Formula	Space group	Case	Theory	Remark	Result
Cr2Ni5Rh	Immm, orthorhombic	-	r2SCAN + spin-orbit coupling	-	MAE/V 0.12 MJ/m³; MAE 0.0097 meV per magnetic atom
CeOs2	Fd-3m	189Os Mössbauer spectrum	r²SCAN	-	nuclear quadrupole coupling constant of osmium -19.75 mm/s; main component V_zz of the EFG tensor at Os -27.7 ×10²¹ V/m²; EFG asymmetry parameter η at the Os site 0.00
CsInP2O7	P21/c, monoclinic	at 300 K	r²SCAN	-	lattice thermal conductivity along the a axis 0.87 W/mK; lattice thermal conductivity along the b axis 0.83 W/mK; lattice thermal conductivity along the c axis 0.97 W/mK
Ca3La4O9	R3, rhombohedral	-	GW (G0W0@r2SCAN)	-	theoretical minimum direct band gap 5.41 eV; theoretical E_g (with SOC) 5.39 eV; theoretical E_g^dir (with SOC) 5.39 eV
HgC4N2H4Cl2	Imma, orthorhombic	-	r2SCAN+rVV10	-	main component V_zz of the EFG tensor at Hg -9.76 ×10²¹ V/m²; EFG asymmetry parameter η at the Hg site 0.83; absolute value of eQV_zz/h at the mercury nucleus 91.3 MHz; highest nuclear quadrupole resonance frequency of mercury 50.6 MHz
LiHSeO3	P212121, orthorhombic	-	r²SCAN	-	single-axis rms displacement u_rms (Li, 298 K) 0.138 Å; single-axis rms displacement u_rms (H, 298 K) 0.177 Å; single-axis rms displacement u_rms (Se, 298 K) 0.120 Å; single-axis rms displacement u_rms (O, 298 K) 0.149 Å
Na5Ho4Si4O16F	I-4, tetragonal	at 300 K	r²SCAN	-	specific-heat-weighted anharmonic phonon linewidth in percent of frequency 3.0
FeRh4Al5	P4/mmm, tetragonal	-	r2SCAN + spin-orbit coupling	-	μ_orb of Fe (spins ∥ c) 0.017 μ_B; μ_orb of Fe (spins ∥ a) 0.015 μ_B
Ca2IrZnN	P4/mmm	-	r²SCAN	-	VLT (10 nm film) 37 %
BaZrN2	P4/nmm	-	r2SCAN + spin-orbit coupling	-	a-axis Seebeck coefficient α_a (undoped, T = 600 K) -506 uV/K; S_c (undoped, 600 K) 1418 uV/K
TmAuAl	Pnma, orthorhombic	197Au nuclear gamma resonance (NGR) spectrum	r²SCAN	-	nuclear quadrupole splitting of Au 1.34 mm/s; main component V_zz of the EFG tensor at Au 11.6 ×10²¹ V/m²; EFG asymmetry parameter η at the Au site 0.75
CuTe deposited on GaAs(001)	-	-	r2SCAN with HSE06 band edges	this method failed its lab check	n-SBH 0.47 eV; p-SBH 0.75 eV
ZnIn2Se3S	P1, triclinic	-	r2SCAN+rVV10	-	√⟨u_a²⟩ of Zn at 298 K 0.119 Å; square root of the b-axis mean-square displacement of Zn at 298 K 0.120 Å; rms displacement of Zn along c at 298 K 0.121 Å; √⟨u_a²⟩ of In at 298 K 0.117 Å; square root of the b-axis mean-square displacement of In at 298 K 0.116 Å; rms displacement of In along c at 298 K 0.112 Å
Sc3PN	Cmcm, orthorhombic	-	r²SCAN	-	free-carrier plasma frequency 2.37 eV; rms electron group velocity at E_F 2.66 ×10⁵ m/s; bulk resistivity × electron mean free path 23.7 ×10⁻¹⁶ Ω m²; minimum plasma frequency 1.51 eV; largest principal value of ω_p 3.11 eV; resistivity–mean free path product along the best axis 13.5 ×10⁻¹⁶ Ω m²
alpha-SnO	-	-	r2SCAN+rVV10	-	main component V_zz of the EFG tensor at O 0.16 ×10²¹ V/m²
HfRh3B	Pm-3m, cubic	conduction electrons	HSE06 + spin-orbit coupling	-	thermopower at 600 K for a doping level of 1e+18 cm⁻³ -29 uV/K; thermopower at 600 K for a doping level of 1e+19 cm⁻³ -54 uV/K
a-AsTe (atomic ratio As:Te = 12:88)	-	-	r²SCAN	-	low-frequency dielectric constant 30.749
Sr5Bi2Te2S6	P-3m1, trigonal	-	r2SCAN+rVV10 and r2SCAN	-	polaron mass for holes 4.0 m_e
CoZn2Al6	P-62m, hexagonal	-	r²SCAN	-	elastic anisotropy index Aᵁ 0.67
Zn(OH)2	P212121	-	r²SCAN	-	single-axis rms displacement u_rms (Zn, 298 K) 0.111 Å; single-axis rms displacement u_rms (O, 298 K) 0.116 Å; single-axis rms displacement u_rms (H, 298 K) 0.157 Å
RhF3	R-3c, rhombohedral	-	r²SCAN	-	polaron mass for holes 4.2 m_e
CdI2-type HfS2	-	F_S, in the growth that favours it most	r2SCAN+rVV10 with HSE06 band edges	further charges may be stable	formation energy for E_F in the middle of the band gap 0.29 eV
MgIr2B2	Fddd, orthorhombic	193Ir nuclear gamma resonance (NGR) spectrum	r²SCAN	-	nuclear quadrupole splitting of Ir 6.48 mm/s; main component V_zz of the EFG tensor at Ir 41.4 ×10²¹ V/m²; EFG asymmetry parameter η at the Ir site 0.31
Nb(110) on top of α-silicon nitride-structured Si3N4(10−10)	-	-	r2SCAN+rVV10	this method failed its lab check	W_sep 3.09 J/m²; effective work of adhesion min(W_sep, 2γ_metal) 3.09 J/m²; equilibrium contact angle 75 degrees